Simulation summary

| compound | symmetry | case | observed | method | result |
|---|---|---|---|---|---|
| Y2CoAl8 | P4/mmm | at 10 GPa | - | DFT-PBE | unit cell dimension a 4.084 Å; cell parameter along the c axis 10.83 Å; crystal density 4.161 g/cm^3; average distance from each atom to its closest neighbor 2.668 Å; shortest Al–neighbor distance in the first coordination shell 2.404 Å; distance from aluminum to the furthest atom in its first coordination sphere 2.920 Å |
| Ge4SSe2Te | Pm | +1% biaxial strain in the (001) plane | - | rev-vdW-DF2 | unit cell dimension a 4.508 Å; b-axis length 3.959 Å; cell parameter along the c axis 11.05 Å; crystal density 5.122 g/cm^3; average distance from each atom to its closest neighbor 2.558 Å; shortest Ge–neighbor distance in the first coordination shell 2.407 Å |
| Zn3Al2Ge3N8 | Cmm2 | - | - | DFT-PBEsol | unit cell dimension a 6.369 Å; b-axis length 6.373 Å; cell parameter along the c axis 8.905 Å; crystal density 5.330 g/cm^3; average distance from each atom to its closest neighbor 1.857 Å; shortest N–neighbor distance in the first coordination shell 1.790 Å |
| 21R-SiC | R3m | - | a = 3.073, c = 52.78 Å (21R, 300 K); SiC (phase not stated): density 3.22 g/cm³ (298 K) | DFT-PBEsol | unit cell dimension a 3.081 Å; cell parameter along the c axis 52.90 Å; crystal density 3.216 g/cm^3; average distance from each atom to its closest neighbor 1.886 Å; minimum distance from Si to any other atom 1.885 Å |
| MgSn5O6 | Cm | - | - | PBE+D3(BJ) | unit cell dimension a 10.81 Å; b-axis length 5.433 Å; cell parameter along the c axis 7.171 Å; crystal density 5.728 g/cm^3; average distance from each atom to its closest neighbor 2.130 Å; angle β between the conventional lattice vectors a and c 100.7 deg |
| MnCoNi2 | Pmmm | +0.75% uniaxial strain along [010] | - | DFT-PBE | unit cell dimension a 2.548 Å; b-axis length 3.575 Å; cell parameter along the c axis 5.038 Å; crystal density 8.366 g/cm^3; average distance from each atom to its closest neighbor 2.479 Å; shortest Co–neighbor distance in the first coordination shell 2.512 Å |
| BiSbTe3 | - | nanosheet | - | DFT-PBE | unit cell dimension a 4.367 Å; b-axis length 7.587 Å; average distance from each atom to its closest neighbor 3.065 Å; geometric thickness (center to center of the outermost atoms) 7.530 Å |
| Hf2ZrNb2N5 | I4mm | - | - | DFT-PBE | unit cell dimension a 3.178 Å; cell parameter along the c axis 22.61 Å; crystal density 10.24 g/cm^3; average distance from each atom to its closest neighbor 2.232 Å |
| Nb2MoN3 | P-6m2 | -3% uniaxial strain along [1-100] | - | DFT (r2SCAN) | unit cell dimension a 2.892 Å; cell parameter along the c axis 16.75 Å; crystal density 8.694 g/cm^3; average distance from each atom to its closest neighbor 2.150 Å; shortest Nb–neighbor distance in the first coordination shell 2.170 Å; distance from niobium to the furthest atom in its first coordination sphere 2.224 Å |
| NiAuRuAl | Pmmm | at 9 GPa | - | DFT-PBEsol | unit cell dimension a 3.947 Å; b-axis length 3.194 Å; cell parameter along the c axis 4.089 Å; crystal density 12.36 g/cm^3; average distance from each atom to its closest neighbor 2.539 Å; avg. NN distance at the Ni site (12 neighbors) 2.658 Å |
| HfTiO4 | I-4m2 | - | HfTiO4 (Pbcn): density 7.21 g/cm³ | DFT-PBEsol | unit cell dimension a 3.878 Å; cell parameter along the c axis 10.03 Å; crystal density 6.396 g/cm^3; average distance from each atom to its closest neighbor 1.978 Å; shortest O–neighbor distance in the first coordination shell 1.968 Å; distance from oxygen to the furthest atom in its first coordination sphere 2.133 Å |
| NiCo2B | Pnma | - | - | DFT-PBEsol | unit cell dimension a 5.154 Å; b-axis length 6.528 Å; cell parameter along the c axis 4.299 Å; crystal density 8.604 g/cm^3; average distance from each atom to its closest neighbor 2.013 Å; shortest Ni–neighbor distance in the first coordination shell 2.011 Å |